Computed values

CHCHCHCC* → CHCHCH* + C2* on Al-terminated RuAl(100) was studied in optB88-vdW//rev-vdW-DF2 (remark: the same calculation in rev-vdW-DF2 missed its lab check; the barrier may be too low, as DFT didn't follow the whole path), where its activation barrier from the adsorbed reactant equals 1.08 eV.

Within rev-vdW-DF2, MoF* + * → Mo* + F* on Si-terminated Mo5Si3(110), with * a surface site (remark: this method missed its lab check) is found to have an activation barrier from the adsorbed reactant of 1.42 eV.

Ru–ring bond cleavage in adsorbed Ru(cyclo[C(CH2CH2)CHCHCHCH]) on Ru(10-11), giving Ru* and cyclo[C(CH2CH2)CHCHCHCH]* was studied in rev-vdW-DF2 (remark: this method missed its lab check; DFT didn't follow the whole path), where its activation barrier from the adsorbed reactant equals 1.40 eV.

SiI2OCH3* → CH3O* + SiI2* on Si-terminated NbSi2(10-12) was studied in r2SCAN+rVV10//rev-vdW-DF2 (remark: the same calculation in rev-vdW-DF2 missed its lab check), where its activation barrier from the adsorbed reactant equals 0.29 eV.